Simulation summary

1. Nb<sub>4</sub>CoAg<sub>2</sub> [Cmmm, orthorhombic]: LDA (remark: doubtful: it includes the strain energy of another functional's geometry) formation energy referenced to the P6/mmm phases of Nb<sub>4</sub>Co<sub>3</sub> and Nb<sub>4</sub>Ag<sub>3</sub> 65.32 meV/atom